Task: estimate the transition-state theory on r²SCAN+rVV10 result for the reaction MoCl5 → MoCl4* + Cl* at a full inhibitor layer of benzotriazole (bound by benzotriazole + OH* → C6H4N3* + H2O; 3.6 per nm²), less one molecule per cell, on amorphous Al2O3 with 7.2 OH per nm² (1.11 nm² cell, gas at 10 Pa) (remark: not checked against measurements; an unconfirmed saddle; one patch of a glass that a learned potential made; the slab has a lower form; with estimated vibrations).
Answer: Arrhenius activation energy of the surface reaction starting from the adsorbed state at 400 °C 1.09 eV, log₁₀ of the Arrhenius prefactor for the surface reaction starting from the adsorbed state, in s⁻¹, at 400 °C 13.2, log10(k/s⁻¹) from the adsorbed state at 400 °C 5.0 and lg(rf / s⁻¹) per site, reverse reaction excluded, T = 400 °C 1.5

Task: estimate the transition-state theory on r²SCAN+rVV10 result for the reaction Ru(chd)(CO)3 → Ru(chd)(CO)2* + CO (Ru(chd)(CO)3 = tricarbonyl(1,3-cyclohexadiene)ruthenium) at a full inhibitor layer of butanal (bound by butanal → C4H8O*; 0.9 per nm²) on amorphous Si3N4 with 4.3 NH2 and 4.3 NH per nm² (1.16 nm² cell, gas at 10 Pa) (remark: not checked against measurements; an unconfirmed saddle; its edge-sharing tetrahedra may be unusually reactive; one patch of a glass that a learned potential made; the slab has a lower form; with estimated vibrations).
Answer: Arrhenius activation energy of the surface reaction starting from the adsorbed state at 250 °C 1.58 eV, log₁₀ of the Arrhenius prefactor for the surface reaction starting from the adsorbed state, in s⁻¹, at 250 °C 13.1, log10(k/s⁻¹) from the adsorbed state at 250 °C -2.1, base-10 logarithm of the reverse rate coefficient in s⁻¹ at 250 °C 5.8 and log10 of the reactive sticking coefficient at 250 °C -13.4

Q: What does transition-state theory on rev-vdW-DF2//r²SCAN+rVV10 give for the reaction [C2F3O2]* + MoO2Cl2 → Cl* + [C2F3O2]MoO2Cl* at a full inhibitor layer of CF3COOH (bound by CF3COOH → C2O2F3* + ½ H2; 5.6 per nm²), less one molecule per cell, on clean TiN (100) facet (1.78 nm² supercell, gas pressure 10 Pa) (remark: not checked against measurements; an unconfirmed saddle; with estimated vibrations)?
A: The Arrhenius activation energy of the surface reaction starting from the adsorbed state at 400 °C is 3.00 eV, the log10(k/s⁻¹) from the adsorbed state at 400 °C is -9.3, the base-10 logarithm of the reverse rate coefficient in s⁻¹ at 400 °C is 7.3 and the lg(rf / s⁻¹) per site, reverse reaction excluded, T = 400 °C is -15.0.

Q: What does transition-state theory on HSE06-D3(BJ)//r²SCAN+rVV10 give for the reaction OH* + MeSH → SMe* + H2O (MeSH = methanethiol) on a-SiO2 with a surface OH coverage of 4.1 per nm² (1.45 nm² supercell, gas pressure 10 Pa) (remark: r2SCAN+rVV10 missed its lab check on sticking probabilities; one patch of a glass that a learned potential made; the adsorbed and transition states count from slightly different forms of the surface; the reference surface relaxed to a lower form; the slab has a lower form)?
A: The Arrhenius activation energy of the surface reaction starting from the adsorbed state at 250 °C is 1.78 eV and the log10(k/s⁻¹) from the adsorbed state at 250 °C is -6.3.

Q: What does transition-state theory on optB88-vdW//r²SCAN+rVV10 give for the reaction HfCl4 → HfCl3* + Cl* at a full inhibitor layer of p-toluidine (bound by toluidine → C7H8N* + ½ H2; 2.0 per nm²) on W (110), bare (1.48 nm² supercell, gas pressure 10 Pa) (remark: not checked against measurements; an unconfirmed saddle; with estimated vibrations)?
A: The Arrhenius activation energy of the surface reaction starting from the adsorbed state at 250 °C is 1.17 eV, the log10(k/s⁻¹) from the adsorbed state at 250 °C is 1.8, the base-10 logarithm of the reverse rate coefficient in s⁻¹ at 250 °C is 8.4 and the lg(rf / s⁻¹) per site, reverse reaction excluded, T = 250 °C is -0.3.

Task: estimate the transition-state theory on optB88-vdW//r²SCAN+rVV10 result for the reaction Ru(tmm)(CO)3 → C7H5O3Ru* + H* (by C-H scission; Ru(tmm)(CO)3 = tricarbonyl(trimethylenemethane)ruthenium) at a full inhibitor layer of 1,3-dimethylimidazol-2-ylidene (bound by IMe → C5H7N2* + ½ H2; 3.8 per nm²), less one molecule per cell, on Ru (0001), bare (1.57 nm² supercell, gas pressure 10 Pa) (remark: not checked against measurements; from a constrained structure, not a true saddle; the top may be a constrained point on the way into the layer; with estimated vibrations).
Answer: Arrhenius activation energy of the surface reaction starting from the adsorbed state at 250 °C 1.08 eV, log10(k/s⁻¹) from the adsorbed state at 250 °C 2.1, base-10 logarithm of the reverse rate coefficient in s⁻¹ at 250 °C 3.6 and log10 of the reactive sticking coefficient at 250 °C -7.2

Task: estimate the transition-state theory on HSE06-D3(BJ)//r²SCAN+rVV10 result for the reaction O-H* + HfCl4 → O-HfCl3* + HCl at a full inhibitor layer of butanethiol (bound by BuSH + OH* → C4H9S* + H2O; 5.6 per nm²), less one molecule per cell, on Cu native-oxide surrogate, Cu2O(100) with 5.6 bridging OH per square nanometer (1.43 nm² supercell, gas pressure 10 Pa) (remark: not checked against measurements; with estimated vibrations).
Answer: Arrhenius activation energy of the surface reaction starting from the adsorbed state at 250 °C 0.75 eV, log10(k/s⁻¹) from the adsorbed state at 250 °C 4.9, base-10 logarithm of the reverse rate coefficient in s⁻¹ at 250 °C 12.1 and log10 of the reactive sticking coefficient at 250 °C -7.9

Q: What does transition-state theory on HSE06-D3(BJ)//r²SCAN+rVV10 give for the reaction O-H* + hexyne → O-(hexyne·H)* (hexyne = 3-hexyne) on amorphous MoO3 with 4.1 OH per nm² (a model of molybdenum's native oxide) (1.46 nm² cell, gas at 10 Pa) (remark: r2SCAN+rVV10 missed its lab check on sticking probabilities; one patch of a glass that a learned potential made)?
A: The Arrhenius activation energy of the surface reaction starting from the adsorbed state at 250 °C is 0.87 eV, the log10(k/s⁻¹) from the adsorbed state at 250 °C is 3.5 and the lg(rf / s⁻¹) per site, reverse reaction excluded, T = 250 °C is -3.5.

Task: estimate the transition-state theory on optB88-vdW//r²SCAN+rVV10 result for the reaction O-H* + TiCl4 → O-TiCl3* + HCl at a full inhibitor layer of aniline (bound by aniline + OH* → C6H6N* + H2O; 2.7 per nm²) on amorphous TiO2 with 4.1 OH per nm² (1.46 nm² cell, gas at 10 Pa) (remark: not checked against measurements; one patch of a glass that a learned potential made; with estimated vibrations).
Answer: Arrhenius activation energy of the surface reaction starting from the adsorbed state at 250 °C 0.71 eV, log10(k/s⁻¹) from the adsorbed state at 250 °C 6.2, Arrhenius activation energy for product desorption into the gas phase at 250 °C 0.29 eV, common logarithm of k_des in s⁻¹ for the volatile product at 250 °C 12.4 and log10 of the reactive sticking coefficient at 250 °C 0.0

Q: What does transition-state theory on optB88-vdW//r²SCAN+rVV10 give for the reaction MoOCl3* + H2 → MoHOCl2* + HCl on amorphous HfO2 with 6.7 OH per nm², carrying the product of MoOCl4 → MoOCl3* + Cl* (1.19 nm² cell, gas at 10 Pa) (remark: not checked against measurements; a lower path may exist; one patch of a glass that a learned potential made; the precursor's own reaction is doubtful; the reference surface relaxed to a lower form)?
A: The Arrhenius activation energy of the surface reaction starting from the adsorbed state at 250 °C is 1.21 eV, the log10(k/s⁻¹) from the adsorbed state at 250 °C is -3.0 and the log10 of the reactive sticking coefficient at 250 °C is -14.8.

Task: estimate the transition-state theory on ωB97M-V//r²SCAN+rVV10 result for the reaction O-[C3H9Si]* + Ru(EtCp)2 → O-Ru(EtCp)* + [C3H9Si]EtCp (Ru(EtCp)2 = bis(ethylcyclopentadienyl)ruthenium) at a full inhibitor layer of (dimethylamino)trimethylsilane (bound by SiMe3(NMe2) + H* → SiC3H9* + C2H7N; 3.4 per nm²) on Si(100)-(2×1) surface with one OH and one H per dimer and all OH groups aligned on one side of the row (1.18 nm² supercell, gas pressure 10 Pa) (remark: not checked against measurements; crowded by its periodic images; from a constrained structure, not a true saddle; with estimated vibrations).
Answer: Arrhenius activation energy of the surface reaction starting from the adsorbed state at 250 °C 6.77 eV and log10(k/s⁻¹) from the adsorbed state at 250 °C -54.1

Q: What does transition-state theory on rev-vdW-DF2//r²SCAN+rVV10 give for the reaction [C4H10O3P]* + MoO2Cl2 → Cl* + [C4H10O3P]MoO2Cl* at a full inhibitor layer of butylphosphonic acid (bound by BuPO3H2 → PC4H10O3* + ½ H2; 5.4 per nm²) on Cu (111), bare (1.48 nm² supercell, gas pressure 10 Pa) (remark: not checked against measurements; a higher saddle may lie on the way; from a constrained structure, not a true saddle; the top may be a constrained point on the way into the layer; with estimated vibrations)?
A: The Arrhenius activation energy of the surface reaction starting from the adsorbed state at 400 °C is 1.68 eV, the log10(k/s⁻¹) from the adsorbed state at 400 °C is 0.4 and the lg(rf / s⁻¹) per site, reverse reaction excluded, T = 400 °C is -10.7.